DFT results

With transition-state theory on ωB97M-V//r2SCAN+rVV10, we obtain for Mo(CO)6 adsorbed on a full inhibitor layer of pivalic acid (bound by tBuCOOH + OH* → C5H9O2* + H2O; 2.8 per nm²), less one molecule per cell, on amorphous SiO2 with 4.1 OH per nm² (1.45 nm² cell, gas at 10 Pa) (remark: not checked against measurements; one patch of a glass that a learned potential made; the slab has a lower form; with estimated vibrations) a log10 of the equilibrium fractional coverage of the molecular (non-dissociated) precursor state at 250 °C, ignoring its reactions of -6.4.